First-principles data

r²SCAN gives P on O's site in Cu2O (space group Pn-3m) a number of unpaired electrons (q = 0) of 1, a number of unpaired electrons (q = -1) of 0.0 and a local magnetic moment on the P atom in charge state 0, within its PAW sphere of 0.08 Bohr magnetons.

r²SCAN+rVV10 predicts that the point defect Ge(Ga) in GaSb (gallium(III) antimonide) has a number of unpaired electrons (q = +1) of 0.0, a number of unpaired electrons (q = 0) of 1 and a local magnetic moment on the Ge atom in charge state 0, within its PAW sphere of 0.12 Bohr magnetons.

r²SCAN predicts that the point defect Mg(Zr) in ordered Hf0.5Zr0.5O2 (space group Cmmm, orthorhombic) has a number of unpaired electrons (q = +1) of 1, a number of unpaired electrons (q = 0) of 0.0, a number of unpaired electrons (q = -1) of 1 and a number of unpaired electrons (q = -2) of 0.0.

r²SCAN predicts that the point defect Ru(La) in A-type lanthanum sesquioxide (remark: the spin is unsure) has a number of unpaired electrons (q = -3) of 0.0, a local magnetic moment on the Ru atom in charge state +5, within its PAW sphere of 1.51 Bohr magnetons, a local magnetic moment on the Ru atom in charge state +3, within its PAW sphere of 1.26 Bohr magnetons, a local magnetic moment on the Ru atom in charge state +2, within its PAW sphere of 2.17 Bohr magnetons, a local magnetic moment on the Ru atom in charge state 0, within its PAW sphere of 2.33 Bohr magnetons and a local magnetic moment on the Ru atom in charge state -1, within its PAW sphere of 1.68 Bohr magnetons.

r²SCAN gives the point defect C(Al) in alpha-aluminium trifluoride (remark: the spin is unsure) a number of unpaired electrons (q = +1) of 0.0, a number of unpaired electrons (q = 0) of 1, a number of unpaired electrons (q = -1) of 0.0, a number of unpaired electrons (q = -2) of 1, a number of unpaired electrons (q = -3) of 2 and a local magnetic moment on the C atom in charge state 0, within its PAW sphere of 0.53 Bohr magnetons.

r²SCAN gives Mo on Ti's site in cubic SrTiO3 (space group Pm-3m) (remark: the spin is unsure) a number of unpaired electrons (q = +2) of 0.0, a number of unpaired electrons (q = +1) of 1, a number of unpaired electrons (q = 0) of 2, a number of unpaired electrons (q = -1) of 3, a local magnetic moment on the Mo atom in charge state 0, within its PAW sphere of 1.30 Bohr magnetons and a local magnetic moment on the Mo atom in charge state -1, within its PAW sphere of 1.83 Bohr magnetons.

r²SCAN gives the point defect Ru(i) in β-carborundum (remark: a lower state may be missing; the spin is unsure) a number of unpaired electrons (q = +2) of 0.0, a number of unpaired electrons (q = +1) of 1 and a local magnetic moment on the Ru atom in charge state +1, within its PAW sphere of 0.12 Bohr magnetons.

r²SCAN predicts that the point defect Ag(Y) in bixbyite yttrium sesquioxide (Wyckoff 8a site, 6-fold coordinated by O, mean neighbour distance 2.28 Å) (remark: the spin is unsure) has a number of unpaired electrons (q = +2) of 0.0, a number of unpaired electrons (q = +1) of 1, a number of unpaired electrons (q = -1) of 1, a number of unpaired electrons (q = -2) of 0.0, a local magnetic moment on the Ag atom in charge state +1, within its PAW sphere of 0.26 Bohr magnetons and a local magnetic moment on the Ag atom in charge state -1, within its PAW sphere of 0.42 Bohr magnetons.

r²SCAN gives the point defect Ar(i) in AlN (aluminium nitride) (remark: the spin is unsure; a lower state may be missing) a number of unpaired electrons (q = +2) of 0.0, a number of unpaired electrons (q = +1) of 1, a number of unpaired electrons (q = 0) of 0.0 and a local magnetic moment on the Ar atom in charge state +1, within its PAW sphere of 0.12 Bohr magnetons.

r²SCAN+rVV10 predicts that the point defect Co(In) in InAs (indium monoarsenide) has a number of unpaired electrons (q = 0) of 2, a number of unpaired electrons (q = -1) of 3, a local magnetic moment on the Co atom in charge state 0, within its PAW sphere of 2.13 Bohr magnetons and a local magnetic moment on the Co atom in charge state -1, within its PAW sphere of 2.27 Bohr magnetons.

r²SCAN gives interstitial As in Si2CN4 (space group Aea2) (remark: the spin is unsure; a lower state may be missing) a number of unpaired electrons (q = -3) of 0.0, a local magnetic moment on the As atom in charge state +2, within its PAW sphere of 0.39 Bohr magnetons, a local magnetic moment on the As atom in charge state 0, within its PAW sphere of 0.41 Bohr magnetons and a local magnetic moment on the As atom in charge state -2, within its PAW sphere of 0.41 Bohr magnetons.

r²SCAN gives the point defect Ge(Ta) in anosovite-type tritantalum pentanitride (site 8f (6 × N, mean bond length 2.09 Å)) a number of unpaired electrons (q = +3) of 0.0, a number of unpaired electrons (q = +2) of 1, a number of unpaired electrons (q = +1) of 0.0 and a number of unpaired electrons (q = -1) of 0.0.

r²SCAN predicts that the point defect Ni(i) in polar orthorhombic hafnium(IV) oxide (space group Pca2_1, orthorhombic) (remark: a lower state may be missing) has a number of unpaired electrons (q = +4) of 0.0, a number of unpaired electrons (q = +3) of 1, a number of unpaired electrons (q = +2) of 2, a number of unpaired electrons (q = +1) of 1, a number of unpaired electrons (q = 0) of 0.0 and a number of unpaired electrons (q = -2) of 0.0.

r²SCAN predicts that Au on Si's site in α-Si3N4 (space group P31c) (on the 6c site with 4 N neighbours at a mean 1.74 Å) (remark: the spin is unsure) has a number of unpaired electrons (q = +2) of 1, a number of unpaired electrons (q = 0) of 1, a number of unpaired electrons (q = -2) of 1, a number of unpaired electrons (q = -3) of 0.0, a local magnetic moment on the Au atom in charge state +2, within its PAW sphere of 0.20 Bohr magnetons and a local magnetic moment on the Au atom in charge state 0, within its PAW sphere of 0.27 Bohr magnetons.

r²SCAN+rVV10 gives Mn on Cd's site in Mg3CdTe4 (space group P-43m) (an ordered alloy) a number of unpaired electrons (q = 0) of 5 and a local magnetic moment on the Mn atom in charge state 0, within its PAW sphere of 4.40 Bohr magnetons.

r²SCAN+rVV10 gives the point defect La(Mo) in rhombohedral moly disulfide (remark: the spin is unsure) a number of unpaired electrons (q = -2) of 1, a number of unpaired electrons (q = -3) of 0.0 and a local magnetic moment on the La atom in charge state -2, within its PAW sphere of 0.05 Bohr magnetons.

r²SCAN+rVV10 gives Sb on W's site in 2H-WSe2 (space group P63/mmc) a number of unpaired electrons (q = 0) of 1, a number of unpaired electrons (q = -1) of 0.0, a number of unpaired electrons (q = -2) of 1, a local magnetic moment on the Sb atom in charge state 0, within its PAW sphere of 0.01 Bohr magnetons and a local magnetic moment on the Sb atom in charge state -2, within its PAW sphere of 0.07 Bohr magnetons.

r²SCAN+rVV10 gives the point defect B(Ge) in α-germanium(II) telluride (space group R3m, rhombohedral) a number of unpaired electrons (q = +1) of 0.0, a number of unpaired electrons (q = 0) of 1, a number of unpaired electrons (q = -1) of 0.0 and a local magnetic moment on the B atom in charge state 0, within its PAW sphere of 0.29 Bohr magnetons.

r²SCAN gives the point defect Bi(In) in ordered In0.125Al0.875N (space group Cm, monoclinic) (atomically ordered alloy) a number of unpaired electrons (q = +2) of 0.0, a number of unpaired electrons (q = +1) of 1, a number of unpaired electrons (q = 0) of 0.0 and a local magnetic moment on the Bi atom in charge state +1, within its PAW sphere of 0.06 Bohr magnetons.

r²SCAN gives the point defect C(O) in magnesium aluminium oxide spinel (space group Fd-3m, cubic) (remark: the spin is unsure) a number of unpaired electrons (q = +4) of 0.0, a number of unpaired electrons (q = +3) of 1, a number of unpaired electrons (q = +2) of 0.0, a number of unpaired electrons (q = +1) of 3, a number of unpaired electrons (q = 0) of 2 and a number of unpaired electrons (q = -1) of 1.

r²SCAN predicts that the point defect C(B) in zinc-blende boron monophosphide (space group F-43m, cubic) has a number of unpaired electrons (q = +1) of 0.0, a number of unpaired electrons (q = 0) of 1 and a local magnetic moment on the C atom in charge state 0, within its PAW sphere of 0.08 Bohr magnetons.

r²SCAN gives the point defect Ru(Al) in AlAs (aluminium arsenide) (remark: the spin is unsure) a number of unpaired electrons (q = +1) of 0.0, a number of unpaired electrons (q = 0) of 1 and a local magnetic moment on the Ru atom in charge state 0, within its PAW sphere of 0.62 Bohr magnetons.

r²SCAN predicts that the point defect Au(Ga) in GaN (gallium mononitride) (remark: the spin is unsure) has a number of unpaired electrons (q = +1) of 3, a number of unpaired electrons (q = -1) of 1, a number of unpaired electrons (q = -2) of 0.0, a local magnetic moment on the Au atom in charge state +1, within its PAW sphere of 0.74 Bohr magnetons and a local magnetic moment on the Au atom in charge state -1, within its PAW sphere of 0.28 Bohr magnetons.

r²SCAN gives Sc on Mg's site in MgO (space group Fm-3m) a number of unpaired electrons (q = +1) of 0.0 and a number of unpaired electrons (q = 0) of 1.

r²SCAN gives Ti on Sc's site in cubic Sc2O3 (space group Ia-3) (on the 8a site with 6 O neighbours at a mean 2.12 Å) (remark: the spin is unsure) a number of unpaired electrons (q = +1) of 0.0, a number of unpaired electrons (q = 0) of 1, a number of unpaired electrons (q = -1) of 2, a local magnetic moment on the Ti atom in charge state 0, within its PAW sphere of 0.85 Bohr magnetons and a local magnetic moment on the Ti atom in charge state -1, within its PAW sphere of 1.41 Bohr magnetons.

r²SCAN+rVV10 gives the point defect Zr(Zn) in ZnTe (zinc telluride) (remark: the spin is unsure) a number of unpaired electrons (q = +2) of 0.0, a number of unpaired electrons (q = +1) of 1, a number of unpaired electrons (q = 0) of 2, a number of unpaired electrons (q = -1) of 3, a local magnetic moment on the Zr atom in charge state +1, within its PAW sphere of 0.65 Bohr magnetons and a local magnetic moment on the Zr atom in charge state 0, within its PAW sphere of 0.99 Bohr magnetons.

r²SCAN predicts that the point defect C(Ga) in GaAs (gallium monoarsenide) has a number of unpaired electrons (q = +1) of 0.0, a number of unpaired electrons (q = 0) of 1, a number of unpaired electrons (q = -1) of 0.0 and a local magnetic moment on the C atom in charge state 0, within its PAW sphere of 0.16 Bohr magnetons.

r²SCAN+rVV10 predicts that the point defect Al(i) in InP (indium monophosphide) (remark: the spin is unsure; a lower state may be missing) has a number of unpaired electrons (q = +3) of 0.0, a number of unpaired electrons (q = +2) of 1, a number of unpaired electrons (q = +1) of 0.0 and a local magnetic moment on the Al atom in charge state +2, within its PAW sphere of 0.14 Bohr magnetons.

r²SCAN gives the point defect Pb(Ga) in CuAu-I Ga0.5Al0.5As (atomically ordered alloy) a number of unpaired electrons (q = +1) of 0.0, a number of unpaired electrons (q = 0) of 1, a number of unpaired electrons (q = -1) of 0.0 and a local magnetic moment on the Pb atom in charge state 0, within its PAW sphere of 0.09 Bohr magnetons.

r²SCAN gives the point defect Si(Zn) in ZnSe (zinc monoselenide) a number of unpaired electrons (q = +2) of 0.0, a number of unpaired electrons (q = +1) of 1, a number of unpaired electrons (q = 0) of 0.0 and a local magnetic moment on the Si atom in charge state +1, within its PAW sphere of 0.20 Bohr magnetons.

r²SCAN gives the point defect B(Ca) in fluorite calcium difluoride (remark: the spin is unsure) a number of unpaired electrons (q = +1) of 0.0, a number of unpaired electrons (q = -1) of 0.0, a number of unpaired electrons (q = -2) of 1, a number of unpaired electrons (q = -3) of 2, a local magnetic moment on the B atom in charge state -2, within its PAW sphere of 0.28 Bohr magnetons and a local magnetic moment on the B atom in charge state -3, within its PAW sphere of 0.57 Bohr magnetons.

r²SCAN+rVV10 predicts that the point defect B(As) in ordered In0.75Al0.25As (space group P-43m, cubic) (atomically ordered alloy) has a number of unpaired electrons (q = 0) of 0.0, a number of unpaired electrons (q = -1) of 1, a number of unpaired electrons (q = -2) of 0.0 and a local magnetic moment on the B atom in charge state -1, within its PAW sphere of 0.17 Bohr magnetons.